First-principles data

According to PBEsol on HSE06 geometries, a pair made of a calcium substitutional on aluminum and a magnesium substitutional on aluminum in aluminum nitride (charge 0, spin 1, about Cs symmetry, nucleus: Al with 4 N at 1.86 to 1.94 Å, 1.94 Å from the atom with the most spin) (remark: the ground state is unsure; the isotropic part lacks core polarization) has an isotropic ²⁷Al hyperfine coupling a of -7.31 MHz and an axial ²⁷Al hyperfine coupling b (A∥ = a + 2b) of 0.35 MHz.
At the PBEsol on HSE06 geometries level, N on O's site next to a vacancy of Al in theta-Al2O3 (C2/m) (charge -3, spin 1/2, on the Al site with 4 O at a mean 1.77 Å and the O site with 3 Al at a mean 1.83 Å, about Cs symmetry, nucleus: Al with 5 O at 1.87 to 2.06 Å and 1 N at 1.92 Å, 1.92 Å from the atom with the most spin, mean of 2 alike) (remark: the isotropic part lacks core polarization) shows an isotropic ²⁷Al hyperfine coupling a of -29.6 MHz and an axial ²⁷Al hyperfine coupling b (A∥ = a + 2b) of 2.18 MHz.